Sc$_{2}$Te (space group P$\bar{3}$m1, no. 164) by MACE-MPA-0 (machine-learned potential) (remark: doubtful: it includes the strain energy of another functional's geometry) → energy of formation -0.59 eV/atom
SnTe3 (space group Cmcm) by hybrid DFT (HSE06) (remark: doubtful: it includes the strain energy of another functional's geometry) → energy of formation -0.04 eV/atom